Simulation summary

4H-carborundum, Ni_Si, 4H polytype, hexagonal silicon site, q = -1, 3 unpaired spins, without phonon-carrier scattering, defect density 1e20 cm⁻³, orientation-averaged
functional: r2SCAN + T-matrix and Boltzmann transport
remark: this method missed its lab check on dopants that give free carriers; the defect's scattering is probably a little low; leaves out scattering by the defect's spin or reorientation
κL reduction at 300 K: 49 %
300 K thermal resistivity rise due to defects: 2.2 m K/kW

diamond (carbon), Au_C, defect conc. 1E20/cm3, q = -1, 2 unpaired e⁻, excl. free-carrier scattering
functional: HSE06 (partly with r2SCAN force constants) + T-matrix and Boltzmann transport
remark: the same calculation in r2SCAN missed its lab check on dopants that give free carriers; leaves out scattering by the defect's spin or reorientation; rough, as its spin state depends on the k-points
κL reduction at 300 K: 88 %
300 K thermal resistivity rise due to defects: 2.9 m K/kW

IGZO (ZnInGaO4) (space group R3m), Ca_In, modeled as ordered, 1 x 10^20 defects per cm^3 of charge -1, ignoring phonon scattering by free carriers, mean over all directions
functional: PBEsol (partly with r2SCAN force constants) + T-matrix and Boltzmann transport
remark: the same calculation in r2SCAN missed its lab check on dopants that give free carriers; the defect's scattering is probably a little low; the real, disordered material conducts heat much less well; probably a little high, from the phonon mesh
κL reduction at 300 K: 7.1 %
300 K thermal resistivity rise due to defects: 3.3 m K/kW

alpha-gallium sesquioxide, In_Ga, charge state 0, defect concentration 1×10²⁰ cm⁻³, orientational average
functional: HSE06 (partly with r2SCAN force constants) + T-matrix and Boltzmann transport
remark: the same calculation in r2SCAN missed its lab check
κL reduction at 300 K: 4.4 %
300 K thermal resistivity rise due to defects: 3.1 m K/kW

cubic aluminium arsenide, Hf_Al, N_defect = 1e20 cm^-3, charge state +1, free-carrier scattering omitted
functional: PBEsol (partly with r2SCAN force constants) + T-matrix and Boltzmann transport
remark: the same calculation in r2SCAN missed its lab check on dopants that give free carriers; the defect's scattering is probably a little low
κL reduction at 300 K: 68 %
300 K thermal resistivity rise due to defects: 30 m K/kW

beta-Si3N4 (space group P63/m), Sn on Si's site, charge -2, Sn relaxed off the site, like an interstitial beside a vacancy, no free-carrier scattering, 1e20 defects/cm³, averaged over directions
functional: r2SCAN + T-matrix and Boltzmann transport
remark: this method missed its lab check on dopants that give free carriers; the defect's scattering is probably a little low; this method makes the pure crystal's conductivity far too high; a defect's relative effect may be much too large
κL reduction at 300 K: 69 %

zinc-blende gallium monoarsenide, F_i, N_defect = 1e20 cm^-3, charge state -1, free-carrier scattering omitted
functional: PBEsol (partly with r2SCAN force constants) + T-matrix and Boltzmann transport
remark: the same calculation in r2SCAN missed its lab check on dopants that give free carriers; the defect's scattering is probably a little low
κL reduction at 300 K: 40 %
300 K thermal resistivity rise due to defects: 19 m K/kW

monoclinic hafnium(IV) oxide (space group P21/c), Na_Hf, defects of charge -3 at 1×10²⁰ cm⁻³, no scattering by free electrons or holes, mean over crystal directions
functional: PBEsol (partly with r2SCAN force constants) + T-matrix and Boltzmann transport
remark: the same calculation in r2SCAN missed its lab check on dopants that give free carriers; the defect's scattering is probably a little low; the host's anharmonic force constants fit less well than usual
κL reduction at 300 K: 22 %
300 K thermal resistivity rise due to defects: 22 m K/kW